Calculated properties

According to r2SCAN on r2SCAN+rVV10 geometries, intact adsorbed butanal on hydroxylated α-Al2O3(0001), with 15.3 bridging OH per nm² (coverage 0.73 per nm²) has a shift of the vacuum level by the adsorbate (relative to the adsorbate-free surface) of -0.04 eV.
According to DD-PBE0 on r2SCAN geometries, Ir_i in amorphous Si2N2O (ground-state site in each structural model, averaged over models) (remark: not checked against measurements; a learned potential made the glass; the guest binds to a flaw of the glass in some cells) has a transition level above valence band (+3/+2) of 0.42 eV, a transition level above valence band (+2/+1) of 1.16 eV, a transition level above valence band (+1/0) of 1.55 eV and a transition level above valence band (0/-1) of 2.87 eV.
At the r2SCAN on HSE06 geometries level, K_{Ga} in beta-gallium oxide in C2/m, No. 12 (charge +2, spin 2, on the Ga site with 4 O at a mean 1.84 Å, about C1 symmetry, nucleus: K with 5 O at 2.23 to 3.12 Å, part of the defect, 2.23 Å from the atom with the most spin) (remark: a lower, rearranged state exists; the ground state is unsure) shows a quadrupole coupling eQVzz/h of ³⁹K of 3.24 MHz and a net spin on the atom (in its Voronoi cell) of 0.076 electrons.
According to r2SCAN ΔSCF on r2SCAN+rVV10 geometries, a surface Al atom (bonded to 3 N, and to C of the adsorbate; 1.7 Å below the adsorbate-free surface's top heavy atom) beside intact adsorbed AlMe2Cl on partially F-terminated AlN(0001) (three F to every four top Al atoms) (θ = 1.00 nm⁻²) (remark: its lab check passed, but had no case like this; the slab has an unscreened polarization field; the slab's own field lowers the top's lines by roughly 0.55 eV against the substrate's; its calibration, in a metal, may not carry over; at best metastable, as a reacted form is lower; a bond of the surface opens) has a core-level Al 2p3/2 binding energy (from the vacuum level of the adsorbate-free surface, calibrated to one measured line) of 80.07 eV.
According to DFT (r2SCAN), an O atom (bonded to 2 In and 1 Ga; 2.86 Å from the defect) at an O vacancy holding one H (charge -1; as H on metal; the missing O was bonded to 3 In; nearest metals In at 1.9 Å, In at 2.0 Å, In at 2.4 Å, In at 3.0 Å and Ga at 3.5 Å) in a-In–Ga–Zn–O with cation ratio In:Ga:Zn = 3:2:1 (remark: not checked against measurements; a learned potential made the glass; metals trap two of the electrons, and in HSE06 such forms are almost never as stable as charge +1; without the cell's charged background, about 0.2 eV higher per unit of positive charge; with the core hole its sign may differ) has an initial-state O 1s binding-energy shift (relative to its element's mean in the defect-free film) of -0.34 eV and an initial-state O 1s binding-energy shift (relative to the same atom without the defect) of -0.17 eV.
According to ωB97X-D3(BJ), the MoH4Cl···SiH3Cl product complex formed by gas-phase ligand exchange between MoH3Cl2 and SiH4 (in the doublet electronic state) has a Mo-Cl distance (bond that the reaction breaks) of 4.07 Å, a Mo-Cl Mayer bond order (bond that the reaction breaks) of 0.03, a Si-H distance (bond that the reaction breaks) of 2.68 Å, a Si-H Mayer bond order (bond that the reaction breaks) of 0.00, a Mo-H distance (bond that the reaction forms) of 1.67 Å and a Mo-H Mayer bond order (bond that the reaction forms) of 0.94.
At the rev-vdW-DF2 level, the loss of one Cl atom from adsorbed IrCl3 to the Ir(111) surface, leaving IrCl2* and Cl*, at a boron precoverage of 21.3 atoms per nm² (supercell area of 1.03 nm²) (remark: the barrier may be too high, as the path starts above the reactants' lowest state; the saddle has no imaginary mode on a rigid slab; the surface itself rearranges; the search may have missed a lower arrangement of the layer) shows a Ir-Cl distance in the transition state (breaking bond) of 2.89 Å, a net Bader charge on the adsorbate in the transition state of -1.45 e and a zero-point correction to the forward barrier of 0.00 eV.
At the r2SCAN + harmonic transition-state theory level, H migration by the interstitial mechanism in CoSi in P213 (no tunneling) (remark: not checked against measurements; one hop wasn't confirmed by a DFT saddle, so a barrier may be higher) shows a ratio of deuterium's diffusivity to hydrogen's (100 °C) of 0.92, a ratio of deuterium's diffusivity to hydrogen's (400 °C) of 0.81 and a ratio of deuterium's diffusivity to hydrogen's (800 °C) of 0.75.
According to r2SCAN+rVV10, rocksalt CaO with 1 Ca replaced by Ba in a supercell of 16 formula units (stress-free, space group Im-3m, pseudocubic axes a ≤ b ≤ c) (remark: not checked against measurements) has a lattice constant a of 4.833 Å, a lattice constant b of 4.833 Å, a lattice constant c of 4.833 Å and a volume per formula unit of 28.23 Å³.
At the PBEsol on HSE06 geometries level, the Cd_{Ga}–F_{N} complex in wurtzite gallium nitride (charge 0, spin 1/2, about C1 symmetry, nucleus: N with 3 Ga at 1.89 to 1.91 Å and 1 Cd at 2.16 Å, 3.82 Å from the atom with the most spin) (remark: this charge is never the stable one) shows an isotropic ¹⁴N hyperfine coupling a of 12.1 MHz, an axial ¹⁴N hyperfine coupling b (A∥ = a + 2b) of 1.62 MHz, a quadrupole coupling eQVzz/h of ¹⁴N of -0.71 MHz and a net spin on the atom (in its Voronoi cell) of 0.036 electrons.
At the PBEsol at r2SCAN's lattice level, the P_{In}–H_{i} complex in zinc-blende indium phosphide (charge +1, C3v symmetry, local vibrational mode: the 2nd highest of 9 found about its light atoms, a bend or wag of H across its bond to P, 2-fold degenerate) (remark: further local modes may be missing) shows a harmonic wavenumber (64-site cell, one k-point) of 682 cm-1.
According to DFT (r2SCAN), F_O in a-InGaZnO4 (O site, original bond lengths 1.83 Å (Ga), 1.93 Å (Zn), 1.96 Å (Zn), Fermi energy at the CBM, relative to ½F2 and ½O2) (remark: a learned potential made the glass; not checked against measurements; one site in one model; includes a lasting rearrangement of the glass) has a formation energy (charge +1) of -1.68 eV.